We ran DFT (PBEsol) on a freestanding sheet of VReS₄ (-1% equibiaxial in-plane strain) (remark: doubtful) and found that its hole effective mass (harmonic mean over directions) is 1.561 m_0.